DFT results

[GGA-PBEsol] Ba2MnO3 (barium manganese oxide) [No. 164]: highest spin moment of any atom = 4.243 μ_B
[HSE06] Pt3Al [Pm-3m], +0.8% biaxial strain in the (110) plane: calculated band gap = 0.00 eV
[r²SCAN] Al2Ag2S3Te [No. 5], uniaxially strained by +0.8% along [001]: cell volume per atom = 23.3 A^3/atom
[r²SCAN] Ir2AgCuAl6 intermetallic [No. 156]: E_f = -0.53 eV atom⁻¹
[GW (G₀W₀@PBEsol)] ZnSiP2 [No. 39]: calculated band gap = 0.80 eV [experimental value: ZnSiP2 (chalcopyrite, I-42d): band gap = 2.07 eV (pseudodirect)]
[GGA-PBEsol] MgAu4As2 (magnesium gold arsenide) [No. 136]: ρ = 11.77 g cm⁻³, average nearest-neighbor distance = 2.543 Å, unit cell dimension a = 7.890 Å, unit cell dimension c = 4.363 Å, ⟨d_NN⟩ (As site, 7-fold coordination) = 2.639 Å
[GGA-PBEsol] AuNiIn2 intermetallic [No. 156]: ρ = 10.64 g cm⁻³, average nearest-neighbor distance = 2.637 Å, unit cell dimension a = 3.265 Å, unit cell dimension c = 8.205 Å, ⟨d_NN⟩ (Au site, 12-fold coordination) = 2.985 Å
[HSE06] Ti2Re2S3Te5 [No. 156] (remark: doubtful: it includes the strain energy of another functional's geometry): E_f = -0.44 eV atom⁻¹
[HSE06] Ti2Cu3Ru intermetallic [No. 65]: density of states within about 0.2 eV of the Fermi energy = 0.556 states/eV per atom
[PET-OMat-S (machine-learned potential)] KBe4As3 [P4/mmm] (remark: without LO-TO splitting): highest phonon wavenumber at q = 0 (without LO–TO splitting) = 534 1/cm
[r²SCAN] OsF2I2 [Cmmm]: net magnetic moment μ = 0.00 μ_B/atom
[GGA-PBEsol] Zn3In3Si2TaO14 [No. 150]: CBM effective mass = 0.31 m0
[GGA-PBEsol] Mg2SrBa3Si4O14 [No. 8], uniaxially strained by +3% along [010]: energy relative to the unstrained structure = 4.939 meV per atom, uniaxial tensile stress (negative in compression) = 3.705 GPa
[PET-MAD-S 1.6 (machine-learned potential)] Ta2IrAl3 intermetallic [No. 194]: elastic tensor component C44 = 94.46 GPa, Poisson's ratio (Voigt–Reuss–Hill average) = 0.251, polycrystalline P-wave velocity = 5.099 km/s, transverse wave speed c_T in a polycrystalline solid = 2.939 km/s, Debye temperature derived from elastic moduli = 391.2 K
[HSE06] Ba2Sc2O5 (barium scandium oxide) [No. 123], pressure: 3 GPa (remark: doubtful): harmonic mean of the directional hole effective masses = 1.136 m0
[evGW@r2SCAN] C4H16Cl6N2Pt [Immm], -2.4% uniaxial strain along [100]: calculated band gap = 5.79 eV
[CHGNet 0.3.0 (machine-learned potential)] Tl2CrF6 (thallium chromium fluoride) [No. 164]: elastic tensor component C11 = 23.19 GPa, elastic tensor component C12 = 28.29 GPa, elastic tensor component C13 = 9.51 GPa, elastic tensor component C33 = 34.92 GPa, elastic tensor component C44 = -0.34 GPa
[SevenNet-l3i5 (machine-learned potential)] TiAu4Zn3 intermetallic [No. 65]: cell volume per atom = 16.5 A^3/atom
[SevenNet-l3i5 (machine-learned potential)] Ta3Cr2Rh intermetallic [No. 123]: cell volume per atom = 15.3 A^3/atom
[r2SCAN+rVV10] Ta3Co2 intermetallic [No. 139]: density of states within about 0.2 eV of the Fermi energy = 1.119 states/eV per atom
[r²SCAN] KTlAu2I4 (potassium thallium gold iodide) [No. 23], (010) in-plane biaxial strain of -3.6%, no out-of-plane cell relaxation: harmonic mean of the directional hole effective masses = 3.555 m0, energy relative to the unstrained structure = 9.169 meV per atom, half-trace of the in-plane stress tensor (compression negative) = -1.133 GPa
[rVV10] NO2 [No. 2], pressure: 1.5 GPa (remark: doubtful): CBM effective mass = 1.84 m0
[SCAN] Cu6PbWS8 (copper lead tungsten sulfide) [No. 216]: calculated band gap = 0.00 eV
[r²SCAN] Cd3Zn3SeTe5 [P2/m], at 3 GPa: longest Zn–X distance (X = first-shell neighbor) = 3.025 Å, ΔV/V = -5.359 %